Mo2V (I4/mmm), (001) surface plane, 18.4 Å thick / HISS (remark: doubtful: it includes the strain energy of another functional's geometry) / γ_surf 4.3 J/m^2
LaPtAuSi2 (P4/nmm), (100) surface, 10.8 Å film / AM05 (remark: doubtful: it includes the strain energy of another functional's geometry) / γ_surf 1.5 J/m^2
FeN2 (Pnnm), (010) surface plane, 4.6 Å thick / LDA (remark: doubtful: it includes the strain energy of another functional's geometry) / γ_surf 1.5 J/m^2
HfMgN2 (R-3m), (10-10) surface plane, 5.5 Å thick / MACE-MPA-0+D3(BJ) (machine-learned potential) / γ_surf 3.6 J/m^2